Simulation summary

Crystal, Case, Functional, Work function [eV]
CaMgYZn, "(110) film, about 10 Å thick, with Sc for the outermost Ca", vdW-DF3-opt1, 3.48